r²SCAN predicts that Ce₃BeCrS₇ [P6₃, No. 173] (at 600 kelvin) has a frequency below which heat is carried (50%) of 39 cm-1 and a frequency below which heat is carried (90%) of 152 cm-1.